First-principles data

According to r2SCAN+D3(BJ), Ga substituting for In (8-fold site) in Ca3Zn8In3 in C2/m (1 in 6) has a N(E) within ~0.4 eV of E_F of 0.346 states/eV per atom.
According to HISS, a neutral interstitial argon atom in Al4GaAg3Sr2 in P-4m2 (periodic cell with 30 atoms) has a N(E) within ~0.4 eV of E_F of 0.329 states/eV per atom.
According to BEEF-vdW, a neutral missing magnesium atom (site 3 of 3) in SnMg4Sr2Ge3 in P-4m2 (periodic cell with 30 atoms) has a N(E) within ~0.4 eV of E_F of 0.316 states/eV per atom.
At the SG4 level, neutral ruthenium on the hafnium site in Ru7Hf4Ge6 in Im-3m (periodic cell with 34 atoms) shows a N(E) within ~0.4 eV of E_F of 0.699 states/eV per atom.